Calculated properties

We ran ωB97M(2)//PBE0-D3(BJ) on the gas-phase reaction Ta(NMe2)5 + H2O → Ta(NMe2)4(OH) + HNMe2 (remark: not checked against measurements; the reactants first form a complex; the barrier from the reactants' complex may be much higher) and found that its H_TS − ΣH(separated reactants) at 298 K, one step is -15.6 kJ/mol.